Calculated properties

crystal & space group & theory & V/N [Å³ per atom] \\
\hline
Li3ZnH5 & I4/mcm & GGA-PBE & 9.1 \\